DFT results

[r²SCAN+U+rVV10] SrMn3Br8 in R-3m: mean electron mass = 2.10 m_e
[DFT (r2SCAN)] CeMg2Rh3 in P-3m1: interband ε2 (3 eV) = 17, interband ε2 (5 eV) = 6.2